First-principles data

crystal & system & functional & remark & result \\
\hline
gaseous BMe(Me-amd) & name: (N,N'-dimethylacetamidinato)(methyl)boron & ωB97M-V//ωB97X-D3(BJ) & not checked against measurements & adiabatic ionisation potential (AIP) 5.00 eV \\
gaseous Sn(dmae) & name: (2-dimethylaminoethoxo)tin & ωB97M-V//ωB97X-D3(BJ) & not checked against measurements & adiabatic ionisation potential (AIP) 5.40 eV \\
gaseous Sn(MeCp) & name: (methylcyclopentadienyl)tin & ωB97M-V//ωB97X-D3(BJ) & not checked against measurements & adiabatic ionisation potential (AIP) 4.98 eV \\
gaseous GaCl2(hmds) & name: (bis(trimethylsilyl)amido)dichlorogallium & r²SCAN-D4//ωB97X-D3(BJ) & not checked against measurements & adiabatic ionisation potential (AIP) 8.12 eV; adiabatic electron affinity 1.51 eV; first VDE of the corresponding monoanion 2.92 eV \\
gaseous Zn(NMe2) & name: (dimethylamido)zinc & r²SCAN-D4//ωB97X-D3(BJ) & not checked against measurements; the ion is at best metastable & adiabatic ionisation potential (AIP) 7.16 eV \\
gaseous NbEt3 & name: triethylniobium & ωB97M-V//ωB97X-D3(BJ) & not checked against measurements & adiabatic ionisation potential (AIP) 5.48 eV \\
gaseous MnCp(CO) & name: carbonyl(cyclopentadienyl)manganese & ωB97M-V//ωB97X-D3(BJ) & not checked against measurements & adiabatic ionisation potential (AIP) 6.10 eV \\
gaseous AsMe(NEtMe) & name: (ethylmethylamido)(methyl)arsenic & ωB97M-V//ωB97X-D3(BJ) & not checked against measurements & adiabatic ionisation potential (AIP) 6.28 eV \\
gaseous PCl2(NiPr2) & name: dichloro(diisopropylamino)phosphine & B2GP-PLYP-D3(BJ)//ωB97X-D3(BJ) & not checked against measurements; the ion is at best metastable & adiabatic ionisation potential (AIP) 8.29 eV \\
gaseous MoF4(hmds) & name: (bis(trimethylsilyl)amido)tetrafluoromolybdenum & ωB97M-V//ωB97X-D3(BJ) & not checked against measurements & adiabatic ionisation potential (AIP) 7.65 eV \\
gaseous MnCp(CO)2(NH3) & name: amminedicarbonyl(cyclopentadienyl)manganese & ωB97M-V//ωB97X-D3(BJ) & not checked against measurements; the double hybrid and the other functionals disagree & adiabatic ionisation potential (AIP) 6.06 eV; adiabatic electron affinity (anion is a weakly bound complex of fragments) 0.47 eV \\
gaseous NbF4(NMe3) & name: tetrafluoro(trimethylamine)niobium & ωB97M-V//ωB97X-D3(BJ) & not checked against measurements & adiabatic ionisation potential (AIP) 6.94 eV \\